Computed values

RPBE predicts that hexagonal Hf3SiC2 (P63/mmc, No. 194) (compare: mixture) has a volume calculated with the RPBE functional of 14.90 Å3/atom and a RPBE formation energy of -0.807 eV atom⁻¹. RPBE gives trigonal Ti9C4 (P31m, No. 157) (compare: mixture) a volume calculated with the RPBE functional of 13.90 Å3/atom, a RPBE formation energy of -0.533 eV atom⁻¹ and a largest magnetic moment on any atom in GGA-RPBE of 0.00 Bohr magnetons.